When trigonal Ba<sub>2</sub>SeH<sub>2</sub> (P-3m1, no. 164) is calculated with BLYP, the lowest optical-branch frequency at the BZ center (negative for an imaginary mode) is 65.44 cm^-1.

When orthorhombic HfZr<sub>2</sub>Pt<sub>3</sub>Al<sub>3</sub> (Amm2, no. 38) is calculated with DFT (r2SCAN), the volume is 17.6 Å^3/atom.

In experiments on undoped Sb2S3 (Pnma), the band gap is 1.62 eV. We ran r²SCAN50 on Co substituting for Sb (5-fold site) in stibnite Sb2S3 (Pnma) (1 in 16) and found that its computed maximum gap around the Fermi energy is 3.699 eV and its computed occupied-unoccupied gap is 3.699 eV.

We ran hybrid DFT (HSE06) on a neutral vacant Se site (next to 3 Ge and 3 Sn) in trigonal Sn<sub>2</sub>GeSeTe<sub>2</sub> (P3m1, no. 156) (48-atom supercell) and found that its computed maximum gap around the Fermi energy is 0.314 eV and its computed occupied-unoccupied gap is 0.096 eV.

We ran AM05 on tetragonal VCo<sub>3</sub>Si<sub>5</sub> (I-4m2, no. 119) and found that its DOS within ~0.4 eV of E<sub>F</sub> is 0.377 states/eV per atom.

We ran rev-vdW-DF2 on trigonal AsP<sub>2</sub>S<sub>6</sub> (P-31m, no. 162) and found that its incompressibility is 40 GPa.

We ran AM05 on a Sb-on-Se substitution in rhombohedral Ag<sub>3</sub>TeSe<sub>3</sub>Br (R3m, no. 160) (substitution level 1/12) (remark: doubtful: it includes the strain energy of another functional's geometry) and found that its energy of substitution is 0.89 eV.

When hR24-WB<sub>3</sub> (R-3m, no. 166) is calculated with SevenNet-0 (machine-learned potential), the G<sub>VRH</sub> is 117.1 GPa, the VRH Young's modulus is 309.3 GPa, the C<sub>11</sub> is 493.6 GPa, the C<sub>12</sub> is 241.0 GPa, the C<sub>13</sub> is 198.0 GPa and the C<sub>33</sub> is 365.6 GPa.

We ran DFT-PBEsol on a (110) film of GaO (about 9 Å thick) and found that its workfunction is 5.15 eV.

We ran DFT (r2SCAN) on a neutral vacant Sn site in orthorhombic SnGe<sub>5</sub>Si<sub>2</sub> (Pmm2, no. 25) (32-atom supercell) and found that its mean outward relaxation of the nearest neighbours around the defect is -0.380 Å and its largest displacement of a host atom is 0.627 Å.

When a neutral Se-on-Te antisite defect (site 1 of 3) in trigonal Pb<sub>6</sub>SSe<sub>2</sub>Te<sub>3</sub> (P3m1, no. 156) (36-atom simulation cell, with respect to the elemental phases) is calculated with DFT-PBEsol, the ΔE<sub>f</sub> is -0.30 eV.

When the (110) facet of tetragonal TiRh<sub>8</sub> (I4/mmm, no. 139) (d<sub>slab</sub> = 11.4 Å) is calculated with r²SCAN+SOC, the DOS within ~0.2 eV of E<sub>F</sub> is 1.309 states/eV per atom.

When the (001) facet of orthorhombic Pd<sub>2</sub>Al (Pnma, no. 62) (d<sub>slab</sub> = 11.7 Å) is calculated with MEAM (force field), the surface formation energy is 1.67 J/m².

When the (100) facet of orthorhombic MgCd<sub>2</sub>S<sub>3</sub> (Cmc2<sub>1</sub>, no. 36) (d<sub>slab</sub> = 18.4 Å) is calculated with hybrid DFT (HSE06), the electron affinity is 3.85 eV.

We ran DFT (r2SCAN) on a Pt-on-Cu substitution in B2 PdCu (substitution level 1/16) and found that its energy of substitution is 0.54 eV.

We ran hybrid DFT (HSE06) on a neutral vacant Mn site in orthorhombic Cs<sub>2</sub>MnSe<sub>2</sub> (Ibam, no. 72) (30-atom simulation cell, with respect to the elemental phases) (remark: not the ground state; doubtful: it includes the strain energy of another functional's geometry) and found that its ΔE<sub>f</sub> is 3.84 eV.